c-Si, C–Al defect pair (Cᵢ–Al_Si), lowest-energy configuration for each charge state by DD-r2SCAN => (0/-) thermodynamic transition level above the valence band edge 0.78 eV, pressure coefficient of the (0/-1) transition level relative to the valence band maximum 2 meV/GPa, d[E_C − ε(0/-1)]/dP -19 meV/GPa
Ga₂O₃ in the amorphous state, Ga atom (bonded to 4 O; 3.95 Å from the defect) at an O vacancy (charge 0; the missing O was bonded to 3 Ga; nearest metals Ga at 1.3 Å, Ga at 1.7 Å, Ga at 2.4 Å, Ga at 3.3 Å and Ga at 3.7 Å) by LAK on r2SCAN geometries (remark: such values missed their lab check; a learned potential made the glass) => C_Q(⁷¹Ga) 9.3 MHz
aqueous cleavage of the Si-H bond of Si(SiH3)(CH3)(OH)-H (a cluster model of silicon with carbon) by water, associative reaction in pure water with 3 more waters included explicitly by ωB97M-V/C-PCM//B3LYP-D4 (remark: this method missed its lab check; the change with temperature is unreliable) => lg(k/s⁻¹) per bond from Eyring theory in pure H2O at 80 °C -8.2, lg(k/s⁻¹) per bond from Eyring theory in pure H2O at 160 °C -6.0
antipolar Pbca HfO₂ co-doped with 6.25% Y and 6.25% Sc on the cation sublattice and charge-compensated by 3.12% vacancies on the O sublattice, cell and ions relaxed to zero stress, single Hf₂₈Y₂Sc₂O₆₂ SQS cell by r2SCAN+rVV10 (remark: not checked against measurements) => smallest pseudocubic lattice constant 5.022 Å, intermediate pseudo-cubic cell parameter 5.092 Å, long-axis lattice parameter of the pseudocubic cell 5.222 Å
SnO⁺ + O + 2e⁻ channel in electron ionization of gaseous SnO₂ by r2SCAN-D4//ωB97X-D3(BJ) (remark: not checked against measurements) => thermodynamic energy threshold E_thr at 0 K 12.20 eV
gas-phase reaction [LaI3]2 → 2 LaI3 by ωB97M-V//PBE0-D3(BJ) (remark: not checked against measurements) => ΔH_diss at 298 K 203.8 kJ mol⁻¹, reaction Gibbs free energy at 298 K and 1 bar 147 kJ mol⁻¹, reaction Gibbs free energy at 500 K and 1 bar 105 kJ mol⁻¹, reaction Gibbs free energy at 700 K and 1 bar 62 kJ mol⁻¹
the reaction SiBrCH3* → SiCH3* + Br* on Si-terminated tetragonal MoSi2(112) by harmonic transition-state theory on r2SCAN+rVV10//rev-vdW-DF2 (remark: the same calculation in rev-vdW-DF2 missed its lab check on barriers; the surface itself rearranges) => log10 k_b (s⁻¹ per site, unit coverages) at 300 °C 6.4
subsurface interstitial H under the Al-terminated Al3Ti(110) surface, 1.4 H atoms/nm², most stable site up to 2.15 Å deep by rev-vdW-DF2 => vertical offset of H above the highest atoms of the clean substrate -2.32 Å, r(H–nearest Al) 1.87 Å, r(H–nearest Ti) 1.93 Å, Bader charge of the hydrogen atom -0.89 e
vacancy-compensated Sc-doped Pca2₁ Hf₀.₅Zr₀.₅O₂, Sc on 12.5% of cation sites and vacancies on 3.12% of O sites, stress-free, one Hf₁₄Zr₁₄Sc₄O₆₂ SQS, homogeneous ferroelectric reversal, oxygen shifting across the cation planes via the Pbcm phase by HSE06 on r2SCAN+rVV10 geometries => calculated electronic band gap (at the transition state) 4.6 eV
WO₃(001) (monoclinic, clean surface), ordered monolayer of the sulfonic acid C18H38O3S (R-SO3H → RSO3* + H*, R = octadecyl, H* on a surface anion) by rev-vdW-DF2 (remark: this kind of calculation missed its lab check; at one density or more, protons moved, so the layer isn't quite the equation's product) => molecular surface concentration (1.84 or 3.69, whichever has the lower energy per molecule) 3.69 molecules/nm²
gaseous MoH(CO)2⁻, triplet, anion of: dicarbonylhydridomolybdenum by B2GP-PLYP-D3(BJ)//ωB97X-D3(BJ) (remark: a ground state's spin is unsure) => S–T gap E_singlet − E_triplet (without ZPVE) -0.16 eV
shorted PbZr₀.₅Ti₀.₅O₃-based FeCAP (P4mm phase, (001) orientation) with Cu(001) electrodes, 17 cation planes thick, ending in (Zr,Ti)O2, ordered alloy, fcc Cu strained to fit the film, abrupt single-domain model, planes counted from the interface that the polarization points away from by r2SCAN+rVV10 (remark: not checked against measurements) => LDOS at E_F (cation plane 13) 0.00062 per eV per cation, LDOS at E_F (cation plane 14) 0.00025 per eV per cation, LDOS at E_F (cation plane 15) 0.013 per eV per cation, LDOS at E_F (cation plane 16) 0.015 per eV per cation, LDOS at E_F (cation plane 17) 0.27 per eV per cation
the (41-53) twin boundary in WC-type WC by PBEsol (remark: not checked against measurements) => GB energy 4.058 J m-2
O in-diffusion at Al/Rh-terminated RhAl(110), θ_O = 5.3 nm⁻² (4 atoms/cell), least-bound adatom, IS: lowest on-surface minimum, FS: lowest subsurface minimum at depth ≤ 2.15 Å, rest of the adlayer still adsorbed by r2SCAN+rVV10 on rescaled rev-vdW-DF2 geometries (remark: not checked against measurements) => overall barrier height excluding zero-point energy 2.48 eV
tetragonal HfO₂, La dopant on a Hf site, using elemental reference phases for the atomic chemical potentials by r2SCAN with HSE06 band edges (remark: not checked against measurements) => ΔH_f (E_F = E_VBM + E_g/2) 1.49 eV, stable charge state q at midgap E_F -1 e
gaseous MoO2(OH)Br by ωB97X-D3(BJ) => electric dipole moment 2.69 D
amorphous SiO₂ with 4.1×10¹⁴ OH/cm², reaction O-H* + Hf(NMe2)4 → O-Hf(NMe2)3* + HNMe2 (Hf(NMe2)4 = tetrakis(dimethylamido)hafnium) at a full inhibitor layer of CF3COOH (bound by CF3COOH + OH* → C2O2F3* + H2O; 3.4 per nm²), less one molecule per cell,, cell footprint 1.45 nm² by optB88-vdW//r2SCAN+rVV10 (remark: not checked against measurements; one patch of a glass that a learned potential made; the slab has a lower form) => reaction energy with the products still adsorbed, referenced to the separated reactants -1.95 eV, E(separated products) − E(separated reactants) -1.45 eV
amorphous In-Ga-Zn oxide (In:Ga:Zn = 1:3:6), Zn atom (bonded to 4 O; 3.42 Å from the defect) at an O vacancy holding one H (charge -1; as H on metal; the missing O was bonded to 2 Ga and 2 Zn; nearest metals Ga at 1.3 Å, Zn at 1.8 Å, Zn at 2.0 Å, Zn at 3.1 Å and Ga at 3.6 Å) by r²SCAN (remark: such values missed their lab check; a learned potential made the glass; metals trap two of the electrons, and in HSE06 such forms are almost never as stable as charge +1; includes a lasting rearrangement of the glass) => C_Q(⁶⁷Zn) 25.8 MHz, asymmetry η_Q of the quadrupole coupling tensor 0.33
a shorted capacitor of polar (Pca21) Hf0.5Zr0.5O2 (111) between Ru(0001) electrodes, 6 cation planes thick, ordered alloy, hcp Ru strained to fit the film, abrupt single-domain model, polarization counted from cubic fluorite, with 1 O added for each outermost cation at its top interface, polarized toward the top interface by r2SCAN+rVV10 (remark: not checked against measurements) => bulk-normalized out-of-plane polarization at the film's midplane 124 %
Rh(cyclo[CH2CH2CHCHCH2CHCHCH]) adsorbed on Rh(111) precovered with 4.0 N per nm², 1.01 nm² cell by rev-vdW-DF2 (remark: this method missed its lab check on clean surfaces) => E_f [reference phases: Rh(s), CH₄(g), H₂(g)] 7.36 eV, change in adsorption energy relative to the clean surface (positive = weaker binding) -0.02 eV
WCl₄* on W(110) by rev-vdW-DF2 (remark: this method missed its lab check) => energy of adsorption (negative = exothermic) -5.45 eV, E_f [reference phases: W(s), HCl(g), H₂(g)] -5.28 eV
reduced-density amorphous InGaZnO₄ (ρ = 4.75 g cm⁻³), O atom (bonded to 2 In and 1 Zn; to 3 In without the defect; 3.31 Å from the defect) at interstitial H (charge -1; as a hydroxyl; nearest metals Ga at 2.5 Å, Zn at 2.7 Å, In at 2.8 Å, In at 3.1 Å and In at 3.1 Å) by r²SCAN (remark: such values missed their lab check; a learned potential made the glass; metals trap two of the electrons, and in HSE06 such forms are almost never as stable as charge +1; includes a lasting rearrangement of the glass) => ¹⁷O quadrupolar coupling constant C_Q 4.18 MHz, asymmetry η_Q of the quadrupole coupling tensor 0.68
SiF adsorbed on Mo(111), 1.2 nm² of surface per periodic cell by RPBE//rev-vdW-DF2 (remark: lies above a mixture of thinner and denser layers in rev-vdW-DF2) => E_f/adsorbate (mean) at 6.7 per nm², gas references HF, SiH₄ and H₂ -2.26 eV
(101̄4)-oriented NiCl₂ surface, reaction Ni* + 2 Cl* + H2(g) → Ni vacancy + NiHCl(g) + HCl(g) at a top Ni atom (originally bonded to 5 Cl), simulation cell with a 1.44 nm² cross-section parallel to the surface by r2SCAN+rVV10 (remark: this method missed its lab check on which materials etch) => overall reaction energy, normalised to the number of atoms removed 4.99 eV
dissociation of gaseous AgCl into Ag and Cl atoms by B2GP-PLYP-D3(BJ)//ωB97X-D3(BJ) (remark: not checked against measurements) => bond dissociation energy at 0 K 3.08 eV
amorphous mixed oxide of indium, gallium and zinc in the atomic proportions 2:1:3, O atom (of a hydroxyl; neighbours Zn at 2.01 Å (which has 4 O), Ga at 2.19 Å (5 O), In at 2.21 Å (6 O); H at 0.980 Å; 0.98 Å from the defect) at interstitial H (charge +1; as a hydroxyl; nearest metals Zn at 2.3 Å, In at 2.3 Å, Zn at 2.4 Å, Ga at 2.7 Å and Zn at 3.0 Å) by HSE06 ΔSCF on r2SCAN geometries (remark: a learned potential made the glass; without the cell's charged background, about 0.2 eV higher per unit of positive charge) => E_B(O 1s) − ⟨E_B(O 1s, defect-free film)⟩ 1.70 eV
gaseous ZrI3, name: zirconium triiodide by ωB97M-V without VV10//ωB97X-D3(BJ) => electric dipole moment 0.02 D
clean Ir(111), reaction MoO2Cl2 → MoO2Cl* + Cl*, cell footprint 1.02 nm² by RPBE//r2SCAN+rVV10 (remark: not checked against measurements) => reaction energy with the products still adsorbed, referenced to the separated reactants -0.35 eV
wurtzite AlN, La dopant on an Al site by DD-RSH-CAM => nearest-neighbour distance d_NN of La (neighbour: N), charge +2 2.22 Å, La off-site displacement, q = +2 0.14 Å, nearest-neighbour distance d_NN of La (neighbour: N), charge +1 2.24 Å, La off-site displacement, q = +1 0.15 Å, nearest-neighbour distance d_NN of La (neighbour: N), charge 0 2.26 Å, La off-site displacement, q = 0 0.01 Å
H at the (21-31) twin boundary in hcp Ru, one solute atom per 0.93 nm² by PBEsol (remark: the same calculation in r2SCAN missed its lab check) => solute binding energy at the most stable site relative to an interstitial site in bulk Ru, negative if bound -0.42 eV
surface-bound CH₃OH on silicon-terminated tetragonal WSi₂(112) by RPBE//rev-vdW-DF2 (remark: the same calculation in rev-vdW-DF2 missed its lab check) => energy of adsorption (negative = exothermic) -0.21 eV, ΔE_form with CH₄, H₂O and H₂ gases as the energy reference 1.08 eV
sinoite (N₂OSi₂), H–vacancy defect pair (Hᵢ–V_O), lowest-energy configuration for each charge state by HSE06 (remark: the supercell may bias an open shell's anisotropy; not checked against measurements) => CTL (-1/-2) referenced to the valence band edge, cell volume changed hydrostatically by -1.5% 6.495 eV, CTL (-1/-2) referenced to the valence band edge, cell volume changed hydrostatically by +1.5% 6.361 eV, CTL (-1/-2) referenced to the valence band edge, -2% in-plane biaxial strain on (001) 6.633 eV, CTL (-1/-2) referenced to the valence band edge, +2% in-plane biaxial strain on (001) 6.177 eV, defect level E(-1/-2) − E_v, uniaxially stressed along [100] to -1% strain 6.487 eV, defect level E(-1/-2) − E_v, uniaxially stressed along [100] to +1% strain 6.357 eV